First-principles data

Crystal	Space group	Case	Theory	Computed direct band gap [eV]
Zn<sub>4</sub>CsP<sub>3</sub>	P4/mmm	+2.4% uniaxial strain along [001], other dimensions held	HSEsol	0.888
Cd<sub>2</sub>SrRb<sub>2</sub>O<sub>4</sub>	C2/m	-	HSE	2.680